Computed values

Q: What does r2SCAN ΔSCF on r2SCAN+rVV10 geometries give for a surface Zn atom (bonded to 3 O, and to Cl of the adsorbate; 0.1 Å above the adsorbate-free surface's top heavy atom; one of 3 alike) beside the adsorbed product of the step TiCl3* → TiCl2* + Cl* (earlier: TiCl4 dissociates at its bond to Cl) on clean wurtzite ZnO(10-10) (coverage 0.75 per nm²) (remark: its lab check passed, but had no case like this; its calibration, in a metal, may not carry over; the product may have lower forms)?
A: The core-level Zn 2p3/2 binding energy (from the vacuum level of the adsorbate-free surface, calibrated to one measured line) is 1026.72 eV.